Computed values

r²SCAN gives Cu5AlSi in P21/m a heat of formation of -0.11 eV atom⁻¹.

PBEsol+DMFT at 600 K with a fixed double counting gives V7Mn5C4 in P4/mmm (double counting: fixed, bands: pbesol, kelvin: 600) a proportion of states on the magnetic ions at the poorer edge of the DMFT band gap, defined as 0 if the gap is absent or set by a broad band of 0.00 %.

PBEsol+DMFT at 600 K with a fixed double counting, paramagnetic predicts that La6Co5GeC5 in Pmmm has a DMFT gap in the paramagnetic phase of 0.0 eV, a mass enhancement m*/m from DFT+DMFT of 2.37, a coefficient of the T-linear electronic heat capacity per formula unit in DMFT of 105.6 mJ/(mol K²), a largest instantaneous local magnetic moment along one axis from DMFT of 1.58 Bohr magnetons and a maximum single-axis long-lived local moment of the paramagnetic phase from DMFT of 0.78 Bohr magnetons.

r2SCAN+U predicts that BaMnCrO6 in P-1 (remark: the magnetic order is undecided) has a net spin moment of 0.33 μB/atom.

r²SCAN predicts that MgTi4Fe2 in I4/mmm has a bulk modulus B of 92 GPa.

r²SCAN predicts that Ti5W in Cmmm has a maximum magnetic moment on an individual atom of 0.93 Bohr magnetons, a μ_0M_s of 0.50 T, a modulus of the electron spin polarization P(EF) of 18 % and an energy by which FM order is favored over the best competing order of 18 meV per magnetic atom.

r²SCAN predicts that BaSnRuO5 in Pbam has a maximum magnetic moment on an individual atom of 1.97 Bohr magnetons, a μ_0M_s of 0.00 T and an energy by which FM order is favored over the best competing order of -189 meV per magnetic atom.

r²SCAN gives Zn2Ga2O5 in Imma a heat of formation of -1.87 eV atom⁻¹.

r²SCAN predicts that zincblende cobalt mononitride has a heat of formation of 0.11 eV atom⁻¹.

HSE06+D3 predicts that SnNbF6 in C2/m has a net spin moment of 0.00 μB/atom.

r2SCAN+rVV10 gives Tl2HgGeTe4 in I-42m a density of 7.84 g/cm³, a decomposition energy ΔEd (compound minus competing phases) of -15 meV/atom and a cohesive energy of 2.68 eV atom⁻¹.

G0W0 with spin-orbit coupling gives Sr2Bi2O7 in Imma a calculated band gap Eg of 1.94 eV.